Simulation summary

We ran DFT-r2SCAN on tetragonal SrZr₂Pt₂ in I4/mmm and found that its nearest neighbours (Pt–Pt) is 2.69 Å, its nearest neighbours (Zr–Pt) is 2.71 Å and its nearest neighbours (Sr–Pt) is 3.58 Å.
We ran DFT-r2SCAN on monoclinic CuAuSe₂S₂ in P2₁/m and found that its nearest neighbours (Se–S) is 2.27 Å, its nearest neighbours (Cu–S) is 2.30 Å and its nearest neighbours (Au–S) is 2.38 Å.
When orthorhombic RbCeAuTe₃ in Cmcm is calculated with r²SCAN+rVV10, the nearest neighbours (Au–Te) is 2.74 Å, the nearest neighbours (Ce–Te) is 3.07 Å and the nearest neighbours (Rb–Te) is 3.64 Å.
When monoclinic Y₄Mg₇Ge₆ in C2/m is calculated with DFT-r2SCAN, the nearest neighbours (Mg–Ge) is 2.59 Å and the nearest neighbours (Y–Ge) is 2.99 Å.
When C12H11N5O6S in P-1 is calculated with r²SCAN+rVV10, the nearest neighbours (O–S) is 1.43 Å.
We ran r²SCAN+rVV10 on Sr(OH)2·H2O in Pmc21 and found that its nearest neighbours (O–H) is 0.97 Å and its nearest neighbours (Sr–O) is 2.60 Å.
When tetragonal Mg₄RhZn₃ in P4/mmm is calculated with DFT-r2SCAN, the nearest neighbours (Mg–Rh) is 2.73 Å and the nearest neighbours (Mg–Zn) is 2.73 Å.
When orthorhombic TaRhAu₂ in Pmma is calculated with DFT-r2SCAN, the nearest neighbours (Ta–Rh) is 2.61 Å and the nearest neighbours (Au–Au) is 2.81 Å.
When orthorhombic Pd₄Cu₃Te in Fmmm is calculated with DFT-r2SCAN, the nearest neighbours (Pd–Cu) is 2.64 Å and the nearest neighbours (Pd–Te) is 2.71 Å.
When tetragonal CrCo₂InC in P4/mmm is calculated with DFT-r2SCAN, the nearest neighbours (Co–C) is 1.95 Å, the nearest neighbours (Cr–C) is 1.95 Å and the nearest neighbours (Cr–In) is 2.75 Å.
We ran DFT-r2SCAN on rhombohedral Mg₉Si₅ in R3̄ and found that its nearest neighbours (Si–Si) is 2.50 Å and its nearest neighbours (Mg–Si) is 2.69 Å.
We ran DFT-r2SCAN on hexagonal ScZnSn in P6₃/mmc and found that its nearest neighbours (Zn–Sn) is 2.63 Å and its nearest neighbours (Sc–Zn) is 3.11 Å.